We ran DFT-PBE on fluorite titanium(IV) oxide (Fm-3m) and found that its total-energy difference E − E_Pnma is 292.7 meV/atom.
We ran DFT-PBEsol on CaF2 (P4/mmm) and found that its total-energy difference E − E_Pnma is 198.0 meV/atom.
When caesium lead bromide (I4/mcm) is calculated with PET-OMAD-S (machine-learned potential), the total-energy difference E − E_Pnma is 6.38 meV/atom.
We ran SCAN on BaCO3 (R32) (remark: doubtful: it includes the strain energy of another functional's geometry) and found that its total-energy difference E − E_Pnma is 71.61 meV/atom.
When HAlO2 (Pmn21) is calculated with MACE-MPA-0+D3(BJ) (machine-learned potential), the total-energy difference E − E_Pnma is 17.78 meV/atom.
When rock-salt GeSe (Fm-3m) is calculated with DFT (LDA), the total-energy difference E − E_Pnma is -25.11 meV/atom, the modulus of rigidity (Hill average) is 52.83 GPa, the Hill Young's modulus E_H is 126.6 GPa, the Poisson's ratio (Voigt–Reuss–Hill average) is 0.198, the polycrystalline longitudinal elastic wave velocity v_l is 4.843 km s⁻¹ and the polycrystalline transverse sound velocity is 2.971 km s⁻¹.
We ran DFT (LDA) on germanium(II) sulfide (F-43m) and found that its total-energy difference E − E_Pnma is 418.6 meV/atom.
When potassium metatantalate (Pm-3m) (started as P4/mbm) is calculated with r2SCAN+rVV10 (remark: doubtful: it includes the strain energy of another functional's geometry), the total-energy difference E − E_Pnma is -307.9 meV/atom.